Simulation summary

According to r²SCAN, AuCa$_{3}$Ga$_{3}$ (space group C2/m) has a Fermi-level DOS including spin-orbit effects of 0.67 per eV per atom.
According to r²SCAN, Ge$_{4}$InRhY$_{4}$ (space group C2/m) has a (ρλ)_max (worst transport axis) of 88.5 ×10⁻¹⁶ Ω m².
At the r²SCAN level, CaCdO$_{7}$P$_{2}$ (space group P$\bar{1}$) shows an average Bader charge of Ca of 1.69 e, an average Bader charge of Cd of 1.44 e, an average Bader charge of P of 3.87 e and an average Bader charge of O of -1.55 e.
At the r²SCAN level, Y4CPSe2 (space group P2/m) shows an interband imaginary permittivity ε″ at 0.5 eV of 1.9, an interband imaginary permittivity ε″ at 0.75 eV of 1.8, an interband imaginary permittivity ε″ at 1 eV of 1.1, an interband imaginary permittivity ε″ at 1.25 eV of 0.66, an interband imaginary permittivity ε″ at 1.5 eV of 0.61 and an interband imaginary permittivity ε″ at 2 eV of 5.1.